Task: estimate the rev-vdW-DF2//r2SCAN+rVV10 result for the reaction CCTBA → CO* + C11H10Co2O5* (dissociative adsorption) on clean alpha-Al2O3 (0001) (in-plane supercell area 1.37 nm²) (remark: r2SCAN+rVV10 missed its lab check on barriers; a lower path may exist; a more strongly bound state lies off this path).
Answer: barrier height referenced to the adsorbed state 1.75 eV and Ea,overall (largest energy increase from any state to a later one) 1.75 eV

Q: What does r2SCAN+rVV10 give for the originally bare (10-10) face of wurtzite-type ZnO after uptake of 4.5 HF molecules per square nanometer (1.34 nm² slab cell) (remark: a rebuilt layer, which a real surface needn't reach)?
A: The Q_Bader (mean, before modification) of surface O that ends up bonded to 1 added H is -1.24 e, the avg. Bader partial charge, surface O carrying 1 added H, after modification is -1.27 e, the starting mean length of the surviving O–Zn back bonds at surface O to which 1 added H will be bonded is 1.885 Å and the avg. O-Zn back bond length, modified surface, intact bonds, surface O with 1 added H is 2.027 Å.

Q: What does scalar-relativistic MP2 give for an isolated Cr⁰–Ni⁰ atom pair (lowest unrestricted SCF solution located) (remark: less sure, as one determinant describes the pair poorly; unlike r2SCAN's)?
A: The N↑ − N↓ at 1.3 Å separation is 2 and the N↑ − N↓ at 1.6 Å separation is 2.

Task: estimate the rev-vdW-DF2 result for a substitutional In impurity at a lattice site 4.6 Å beneath the (111) surface of Pt (remark: this method missed its lab check on pure metals).
Answer: E_form(In_Pt) with respect to InH3(g) − 3/2 H2(g) and solid Pt -3.43 eV